Calculated properties

Calculations on an O atom (bonded to 2 In and 1 Ga; 2.86 Å from the defect) at interstitial H (charge -1; as H on metal; nearest metals Ga at 1.6 Å, In at 2.0 Å, Ga at 2.9 Å, Ga at 3.1 Å and Ga at 3.1 Å) in amorphous InGaZnO4 of low density (5.24 g/cm³) with LAK on r²SCAN geometries (remark: such values missed their lab check; a learned potential made the glass; usually not the lowest form at this charge) yield a quadrupole coupling C_Q of ¹⁷O of 3.93 MHz.